Computed values

GeSi2O6 [C2, monoclinic] by HSE06 hybrid DFT -> theoretical band gap 6.50 eV
CuAl5Ir [P-6m2, hexagonal], (0001) in-plane biaxial strain of +1.5% by PET-OMAD-S (machine-learned potential) -> volume 15.1 Å³ per atom
HfTiW2Mo2 [Imm2] by AM05 -> density of states within about 0.2 eV of the Fermi level 0.486 states/eV per atom
Al5PAs2Sb2 [Cm], -2.4% uniaxial strain along [001] by PET-MAD-S 1.6 (machine-learned potential) -> volume 24.5 Å³ per atom
LiSbO2 [P4mm] by vdW-DF-cx (remark: doubtful: it relaxed to a cell whose proportions differ from the given one's by over 8%) -> lowest optical phonon at the zone centre (negative if imaginary) 233.8 cm⁻¹
Ni9Al3C [P4/mmm], -2.4% biaxial strain in the (001) plane by DFT (PBE) -> lattice constant a 3.619 Å, lattice constant c 10.86 Å, density 7.254 g/cm³, mean distance to the nearest neighbour 2.232 Å, shortest distance from Ni to its first shell of neighbours 1.810 Å, longest distance from Ni to its first shell of neighbours 2.559 Å
Fe4Cr3YO12 [C2/m, monoclinic] by PBE+U -> lattice constant a 10.49 Å, lattice constant b 7.566 Å, lattice constant c 7.463 Å, β of the conventional cell 134.0 °
B1 barium sulphide, uniaxial strain ε = -1% along [001] by GW (G₀W₀@PBE) -> theoretical band gap 3.36 eV [measured: unstrained BaS (rock salt, Fm-3m): band gap = 3.8 eV (indirect)]
MgSrBr4 [P4/mmm, tetragonal] by DFT (PBEsol) -> hole mass (harmonic mean over directions) 0.764 m_e
39R-silicon carbide, (11-20) in-plane biaxial strain of -1.5% by MACE-MPA-0 (machine-learned potential) -> energy relative to the unstrained cell 7.780 meV/atom, mean in-plane stress, positive in tension -8.054 GPa
Ag8Cu7Al [P3m1] by DFT (PBE) -> lattice constant a 2.819 Å, lattice constant c 35.57 Å, density 9.057 g/cm³, mean distance to the nearest neighbour 2.691 Å, shortest distance from Al to its first shell of neighbours 2.553 Å, longest distance from Al to its first shell of neighbours 2.819 Å
SiSn [R-3m] by TPSS (remark: without LO-TO splitting) -> top optical phonon 442 cm⁻¹
TaWN2 [Cm], +0.8% biaxial strain in the (001) plane by r2SCAN meta-GGA -> theoretical band gap 0.00 eV
B2 cobalt aluminide, under 5 GPa by revTPSS -> theoretical band gap 0.00 eV [measured: CoAl (Pm-3m) at ambient pressure: band gap = 0 eV (metallic, no gap)]
Cr2OSI2 [Pmm2, orthorhombic], under 1 GPa by rev-vdW-DF2 -> largest spin moment on one atom 2.949 μB
lanthanum pentaphosphide [P2_1/m, monoclinic], (001) in-plane biaxial strain of -0.75% by MACE-MPA-0+D3(BJ) (machine-learned potential) (remark: doubtful: it relaxed to a cell whose proportions differ from the given one's by over 8%) -> volume 18.9 Å³ per atom